First-principles data

| Formula | Symmetry | System | Theory | Remark | Result |
|---|---|---|---|---|---|
| WSi2 | I4/mmm | stacking fault on (110), with a shift of 1/4[1-11], under 2% compressive biaxial strain in the plane | RPBE on r²SCAN geometries | the same calculation in r2SCAN missed its lab check | planar fault energy 522 mJ/m² |
| amorphous In-Ga-Zn oxide (In:Ga:Zn = 1:1:2) | - | Ga atom (with a share of the trapped electrons; neighbours O at 1.88, 1.88 and 1.93 Å; nearest metal Ga at 2.68 Å; 1.57 Å from the defect) at an O vacancy (charge 0; the missing O was bonded to 2 Ga and 1 Zn; nearest metals Ga at 1.6 Å, Ga at 1.6 Å, Zn at 2.4 Å, Zn at 3.2 Å and Zn at 3.6 Å) | r²SCAN ΔSCF | not checked against measurements; a learned potential made the glass | Ga 2p core-level shift (CLS) from the mean Ga binding energy in the pristine film -0.35 eV |
| Zr(NMe2)4 adsorbed on hydroxylated monoclinic HfO2(-111), with 2.3 terminal OH and 2.3 bridging OH per nm² | - | coverage 0.76 per nm², reacted: split into ZrC6H18N3 (on Hf and O) and C2H7N (with H from the surface, unbound), 1 Zr-N bond opened | r²SCAN+rVV10 | not checked against measurements; other products may be lower | reactive adsorption energy E_ads vs. gas-phase adsorbate (more negative = stronger binding) -4.16 eV |
| acetic acid adsorbed on Si(100)-(2×1), with one OH and one H on each dimer, and every OH on the same side of the row | - | coverage 0.85 per nm², reacted: 1 of its O on 1 Si, 1 of its C on 1 Si, inserted into a surface bond, and in the surface 1 Si-Si bond opened | rev-vdW-DF2//r²SCAN+rVV10 | not checked against measurements; other products may be lower | reactive adsorption energy E_ads vs. gas-phase adsorbate (more negative = stronger binding) -0.85 eV |
| Ru at the (210)[001] Σ5 STGB of bcc Mo | - | substituting for Mo, 1.13 solute atoms per nm² | r2SCAN meta-GGA | - | shortest Ru-Mo contact 2.51 Å; net atomic charge of the Ru solute from Bader analysis -0.88 e; grain boundary expansion relative to the clean boundary, measured along the boundary normal -0.02 Å |
| the gas-phase dissociative electron attachment e⁻ + GaEt2Cl → GaEtCl⁻ + C2H5 | - | - | CCSD(T)//ωB97X-D3(BJ) | not checked against measurements | 0 K thermochemical threshold energy 1.11 eV |
| reaction SiN(C(CH3)(NCH3))(CH3)* → Me-amd* + Si* on Si-terminated NiSi2(111) | - | Me-amd: N,N'-dimethylacetamidinate | rev-vdW-DF2 | not checked against measurements | reaction energy for separately adsorbed reactants and products -0.32 eV |
| borophosphosilicate glass (Si28B6P4O75, B:P:Si = 3:2:14) | - | reaction Si-O + H2O → Si-OH + H-O of one molecule with one Si-O bond, at one 1.66 Å bond picked for a low transition state, with the attacked Si bonded to 4 O, and the leaving O to 1 P and 1 Si at an angle of 123° to the bond | PBE0-D3(BJ) on r²SCAN+rVV10 geometries | the same calculation in r2SCAN+rVV10 missed its lab check on reaction energies; the glass is a bond-switching model; other bonds change too; the molecule splits at another bond first | energy of reaction from the separated gas molecule and glass, negative when energetically favored -0.33 eV |
| gas-phase ligand exchange MoO2Cl2 + Al(N(CH3)2)3 → MoO2(N(CH3)2)Cl + Al(N(CH3)2)2Cl | - | - | ωB97X-D3(BJ) | - | molar reaction entropy Δ_rS at T = 298 K and p = 1 bar 20.9 J/(mol K); ZPE contribution to the enthalpy of reaction 1.3 kJ/mol |
| loss of one I atom from adsorbed AlH2I to the Al/Ni-terminated NiAl(110) surface, leaving AlH2* and I* | - | - | harmonic transition-state theory on RPBE//rev-vdW-DF2 | - | lg(k_fwd/s⁻¹) at 200 °C 10.4; lg(k_fwd/s⁻¹) at 300 °C 10.8; lg(k_fwd/s⁻¹) at 400 °C 11.1; lg(k_rev/s⁻¹) at 300 °C, site-normalised, unit coverages 11.1; log10 γ at 300 °C, γ = reaction probability per gas-surface collision 0.0 |
| gas-phase reaction Pt(MeCp)Me3 + HF → Pt(MeCp)Me2F + CH4 | - | - | ωB97M-V//PBE0-D3(BJ) | not checked against measurements | 298 K reaction enthalpy 4.6 kJ/mol; reaction Gibbs free energy at 298 K and 1 bar 6 kJ/mol; reaction Gibbs free energy at 500 K and 1 bar 7 kJ/mol; reaction Gibbs free energy at 700 K and 1 bar 9 kJ/mol |
| dissociative attachment process e + SnHF → H⁻ + SnF in the gas phase | - | - | PBE0-D3(BJ)//ωB97X-D3(BJ) | not checked against measurements | 0 K thermochemical threshold energy 1.87 eV |
| RP-type layered perovskite Ca3Ti2O7 | - | (001) film at 0% biaxial strain, space group Cmc21, the ideal Ruddlesden-Popper cell's axes a ≤ b | DFT (PBEsol) | not checked against measurements | average polar shift of Ti in the a direction 0.049 Å; average b-axis polar displacement of titanium atoms 0.049 Å; mean polar displacement Δ_Ti along c 0.000 Å |
| Mo(PF3)4 adsorbed on the Si-terminated Mo5Si3(110) surface | - | - | rev-vdW-DF2 | this method missed its lab check; some starts fell apart, so it may be short-lived | formation energy ΔE_f with respect to solid molybdenum and gaseous HF, PH3 and H2 -8.77 eV |
| an isolated pair of neutral P and Br atoms | - | lowest electronic state found, relative to the separate atoms | scalar-relativistic r²SCAN | not checked against measurements | E_int at R = 1.1 Å 66.08 eV; E_int at R = 1.2 Å 42.68 eV; E_int at R = 1.3 Å 26.54 eV; E_int at R = 1.4 Å 15.66 eV; E_int at R = 1.5 Å 8.448 eV; E_int at R = 1.6 Å 3.755 eV |
| nonpolar orthorhombic Pbcn HfO2 co-doped with 6.25% V on the cation sublattice and 3.12% N on the anion sublattice | - | stress-free, one quasi-random Hf30V2O62N2 cell | r²SCAN+rVV10 | - | Q_Bader(V), mean 2.23 e; Q_Bader(Hf), mean 2.73 e; Q_Bader(O), mean -1.35 e; Q_Bader(N), mean -1.25 e |
| transition state in the aqueous oxidation of the Ge-Si bond of GeH2(SiH3)-SiH3 (a cluster model of SiGe) by H2SO5 | - | 3 further explicit waters, etchant at 1 mol/L, its parts already together, one-step oxidation; at this point: Ge-O forms, Si-O forms, Ge-Si breaks, O-O breaks and 2 H transfers | B3LYP-D4/C-PCM | - | Ge–Si distance to the leaving group 2.498 Å; imaginary frequency (absolute value) 576 1/cm; forming Ge–O bond distance 2.699 Å; attack angle relative to the bond to the leaving group 46 ° |
| O vacancy with 2 La in place of 2 Hf beside it near the interface of monoclinic HfO2(001) on amorphous SiO2 | - | 0.7 Å into the monoclinic HfO2 from interface 1 | HSE06 hybrid DFT | one site in one model | net spin magnetic moment in charge state -3 1 μB; Hirshfeld spin moment of the La atom carrying the most spin, charge state -3 0.42 μB |
| gas-phase dissociative ionization e⁻ + NiCp2 → NiCp⁺ + Cp + 2 e⁻ | - | - | ωB97M-V//ωB97X-D3(BJ) | not checked against measurements | 0 K thermochemical threshold energy 10.31 eV |
| SiH2(ads) on Co(0001) | - | - | optB88-vdW//rev-vdW-DF2 | the same calculation in rev-vdW-DF2 missed its lab check | formation energy ΔE_f with respect to gaseous SiH4 and H2 -1.17 eV |
| sapphire (alumina) | - | Mg(Al), in its lowest form at each charge | DD-r²SCAN | the supercell may bias an open shell's anisotropy; not checked against measurements | min eig(P_ij), elastic dipole tensor, q = +1, E_F − E_VBM = 0 (positive for expansion) 6.9 eV; intermediate principal value of the force dipole tensor (elastic dipole, positive for dilation of the crystal) in the +1 charge state, E_F at the valence band top 11.5 eV; largest eigenvalue of the defect force-dipole tensor at charge +1, with the Fermi level at the valence band edge (positive when the defect expands the lattice) 19.2 eV |
| non-crystalline Al2SiO5 | - | one He atom, at one cell's lowest site, centred 2.96 Å from the nearest atom of the undisturbed glass, closest contact He to O 2.97 Å | PBE0-D3(BJ) on r²SCAN+rVV10 geometries | not checked against measurements; a learned potential made the glass | energy of solution from the gas phase (negative if energetically favourable) -0.05 eV |
| vacancy-compensated Nd-doped HfO2 (monoclinic, P21/c) with 12.5% Nd on cation sites and 3.12% vacancies on O sites | - | stress-free, one quasi-random Hf28Nd4O62 cell | HSE06 hybrid DFT | - | tr(ε^S)/3 (static, relative) 17.6; lowest principal low-frequency permittivity at constant strain, electronic plus ionic 15.3; intermediate principal clamped static permittivity ε^S 17.9; maximum principal static dielectric constant, strain-clamped 19.5 |
| (100) facet of HfF4 | - | reaction Hf(CF3COO)2* + 2 F* → Hf vacancy + HfF2(CF3COO)2(g) at a top Hf atom (originally bonded to 6 F), 1.52 nm² cell | r²SCAN+rVV10 | not checked against measurements | desorption energy of the etching product 4.71 eV |